First-principles data

When the 24 Ga atoms in amorphous InGaZnO4 (cooled at 270 K/ps) (defect-free, quenched sample 2) is calculated with DFT-r2SCAN (remark: not checked against measurements; a learned potential made the glass), the initial-state Ga 1s XPS shift (std. dev. over atoms) is 0.27 eV, the most negative Ga 1s core-level binding-energy shift from the average (initial-state approximation) is -0.50 eV and the highest initial-state Ga 1s binding energy minus the mean for the same atoms is 0.55 eV.